First-principles data

## amorphous indium-gallium oxide (3:1 In:Ga), In atom (neighbours O at 2.08, 2.13, 2.14 and 2.16 Å; H at 1.85 Å; nearest metal In at 3.26 Å; 1.85 Å from the defect) at an O vacancy holding one H (charge +1; as H on metal; the missing O was bonded to 4 In; nearest metals In at 1.9 Å, In at 2.3 Å, In at 2.6 Å, In at 2.8 Å and In at 3.3 Å)
DFT (r2SCAN) results
remark: not checked against measurements; a learned potential made the glass; without the cell's charged background, about 0.2 eV higher per unit of positive charge; with the core hole its sign may differ
initial-state indium 1s core-electron binding energy minus its mean value in the film without defects: 0.53 eV
initial-state contribution to the In 1s binding energy shift, referenced to the same atom with no defect present: 0.47 eV

## α-cristobalite SiO2(101) with 4.9 single silanols per nm², band of the Si-O stretch of OH bonded to Si and Zr (one mode per cell) at the reacting site after the step Zr-O-H* + HfCl4 → Zr-O-HfCl3* + HCl (earlier: ZrCl4 binds at O-H and loses Cl as HCl, then H2O replaces the grafted group's Cl with OH, releasing HCl (three times)), 1.6 nm² cell
DFT (PBEsol) results
remark: the product may have lower forms
average length of the stretching bonds: 1.690 Å

## the aqueous cleavage of the Ge-O bond of Ge(OH)3-OGe(OH)3 (a cluster model of GeO2) by HF2⁻, 6 further explicit waters, etchant at 1 mol/L, associative path
ωB97M-V/SMD//B3LYP-D4 results
remark: this method missed its lab check; the change with temperature is unreliable
largest free energy barrier at 80 °C measured from the reactants or any preceding minimum: 35.0 kJ mol⁻¹
log10 k (Eyring, per bond, k in s⁻¹, 80 °C, 1 M etchant): 7.7

## amorphous indium-zinc oxide (1:2 In:Zn), Zn atom (bonded to 5 O; to 4 O without the defect; 2.54 Å from the defect) at interstitial H (charge -1; as a hydroxyl; nearest metals Zn at 2.2 Å, In at 2.5 Å, Zn at 2.5 Å, Zn at 2.6 Å and Zn at 2.7 Å)
DFT (r2SCAN) results
remark: not checked against measurements; a learned potential made the glass; it may ionize in a larger cell; metals trap two of the electrons, and in HSE06 such forms are almost never as stable as charge +1; includes a lasting rearrangement of the glass; without the cell's charged background, about 0.2 eV higher per unit of positive charge; with the core hole its sign may differ
initial-state zinc 1s core-electron binding energy minus its mean value in the film without defects: -0.50 eV
initial-state contribution to the Zn 1s binding energy shift, referenced to the same atom with no defect present: -0.48 eV

## the reaction Ru(PhEt)(chd)* → Ru(cyclo[CH2CHCHCHCHCH])(PhEt)* + H* on Ru(0001), PhEt: ethylbenzene, chd: 1,3-cyclohexadiene
harmonic transition-state theory on optB88-vdW//rev-vdW-DF2 results
remark: the same calculation in rev-vdW-DF2 missed its lab check on barriers; an adsorbate's ring lies on the surface, and has nearly left its metal
log10 of the backward rate constant in site⁻¹ s⁻¹ at 300 °C and unit coverages: -13.5

## β-Si3N4(0001) with 6.0 NH2 and 6.0 NH per nm², band of the Si-N stretch of NH2 bonded to Si (mixed with the motion of the slab's own bonds; 5 modes per cell) at the reacting site before the step N-H* + Hf(NEtMe)4 → N-Hf(NEtMe)3* + HNEtMe, 1.5 nm² cell
DFT (PBEsol) results
average length of the stretching bonds: 1.732 Å

## bare Ge(100) p(2×2) surface with tilted dimers, Zn atom (bonded to 2 Ge of the surface) of the adsorbed product of the step ZnEt* → Zn* + Et* (earlier: ZnEt2 dissociates at its bond to Et), coverage = 0.78/nm2
r2SCAN ΔSCF on r2SCAN+rVV10 geometries results
remark: its lab check passed, but had no case like this; its calibration, in a metal, may not carry over; the product may have lower forms
Zn 2p3/2 BE (vs. E_vac of the adsorbate-free surface, one-point calibration to experiment): 1026.99 eV

## isolated Ag adatom on Co(0001) under 1.5% biaxial tensile strain
transition-state theory on RPBE results
remark: not checked against measurements; only a scale, as the barrier is under 3 kT
rate constant k_hop(25 °C) per path, easiest direction: 2.2e+11 s⁻¹
rate constant k_hop(100 °C) per path, easiest direction: 2.9e+11 s⁻¹
rate constant k_hop(250 °C) per path, easiest direction: 4.1e+11 s⁻¹
rate constant k_hop(400 °C) per path, easiest direction: 4.9e+11 s⁻¹

## gas-phase reaction InMe2(CF3) → InMe(CF3) + Me
a collision-limit estimate on PBE0-D3(BJ) results
remark: not checked against measurements
log10(k∞,max/s⁻¹) at 200 °C: -10.4
log10(k∞,max/s⁻¹) at 300 °C: -5.4
log10(k∞,max/s⁻¹) at 400 °C: -1.9

## monoclinic gallium sesquioxide, complex formed by a substitutional iron impurity at the gallium site and a substitutional lithium impurity at the gallium site, charge +1, spin 3, on the Ga site with 4 O at a mean 1.84 Å and the Ga site with 6 O at a mean 2.00 Å, about C1 symmetry, nucleus: Fe with 6 O at 1.71 to 2.13 Å, part of the defect and with the most spin
DD-PBE0 on HSE06 geometries results
remark: transition-metal guests' couplings missed their lab check; the orbital term is left out, and may be large
A_iso(⁵⁷Fe): -12.7 MHz
⁵⁷Fe dipolar hyperfine parameter A_dip (A∥ = A_iso + 2A_dip): -2.69 MHz

## the reaction CH3CHO* → CH3CO* + H* on Al/Ru-terminated RuAl(110)
harmonic transition-state theory on rev-vdW-DF2 results
remark: this method missed its lab check on barriers
log10 of the forward rate coefficient in s⁻¹ at 200 °C: 13.0
log10 of the forward rate coefficient in s⁻¹ at 300 °C: 13.0
log10 of the forward rate coefficient in s⁻¹ at 400 °C: 13.0
log10 of the backward rate constant in site⁻¹ s⁻¹ at 300 °C and unit coverages: 7.1
log10 of the reaction probability per gas-surface collision at 300 °C: 0.0

## missing O atom near the interface of an Al₂O₃ film on Al₀.₂₅Ga₀.₇₅N(0001), 1.1 Å into the amorphous Al2O3 from interface 2, the N face, (000-1), of Al0.25Ga0.75N against Al2O3, total charge +2, reaction: among the atoms of H in the O vacancy + H on a nearby anion, a step that breaks Al-O, Al-O, O-Al and O-H and forms O-H
HISS + transition-state theory with a kT/h prefactor results
remark: one path at one site in one model; a more direct path may be much lower; not checked against measurements
log10(k_forward [s⁻¹]), ZPE included, at 125 °C: -9.4
log10(k_forward [s⁻¹]), ZPE included, at 400 °C: -0.1
zero-point-corrected log10 of the reverse reaction rate in s⁻¹ at 125 °C: -15.3
zero-point-corrected log10 of the reverse reaction rate in s⁻¹ at 400 °C: -3.5

## bare monoclinic HfO2(001), F atom (bonded to Si, and to Hf of the surface; F-Si 1.71 Å, F-surface Hf 2.20 Å) of intact adsorbed SiF4, coverage 0.95 per nm²
r2SCAN ΔSCF on r2SCAN+rVV10 geometries results
remark: its lab check passed, but had no case like this; the surface is metastable, as it has a lower form; at best metastable, as a reacted form is lower; a bond of the surface opens
F 1s BE (vs. E_vac of the adsorbate-free surface, one-point calibration to experiment): 693.17 eV

## amorphous 1:2:1 indium-gallium-zinc oxide, Zn atom (bonded to 5 O; to 4 O without the defect; 2.87 Å from the defect) at interstitial H (charge +1; as a hydroxyl; nearest metals Ga at 2.4 Å, Ga at 2.5 Å, Zn at 2.9 Å, In at 3.1 Å and Ga at 3.2 Å)
DFT (r2SCAN) results
remark: such values missed their lab check; a learned potential made the glass
⁶⁷Zn quadrupolar coupling constant C_Q: 16.0 MHz
quadrupolar asymmetry parameter η_Q: 0.81

## amorphous form of InGaZnO₄, 18 O atoms (those within 4 Å of the defect) at an O vacancy with one H 3.5 Å away (charge -1; as H on metal; the missing O was bonded to 3 In and 1 Zn; the metals nearest to the vacant site are Zn at 1.5 Å, Zn at 1.7 Å, Zn at 1.8 Å, Zn at 2.4 Å and Zn at 3.2 Å)
DFT (r2SCAN) results
remark: not checked against measurements; a learned potential made the glass; metals trap two of the electrons, and in HSE06 such forms are almost never as stable as charge +1; includes a lasting rearrangement of the glass; without the cell's charged background, about 0.2 eV higher per unit of positive charge
initial-state contribution to the mean oxygen 1s binding-energy shift from the same atoms in the absence of the defect: -0.03 eV

## sphalerite zinc monoselenide, substitutional gallium impurity at the zinc site, [defect] = 1×10²⁰ cm⁻³, q = +1, ignoring scattering from mobile carriers
HSE06 (partly with r2SCAN force constants) + T-matrix and Boltzmann transport results
remark: the same calculation in r2SCAN missed its lab check on dopants that give free carriers; the defect's scattering is probably a little low
lattice thermal conductivity at 300 K with a boundary scattering length of 20 nm: 3.90 W/(m·K)
lattice thermal conductivity at 300 K with a boundary scattering length of 100 nm: 7.76 W/(m·K)
lattice thermal conductivity at 300 K with a boundary scattering length of 1000 nm: 12.9 W/(m·K)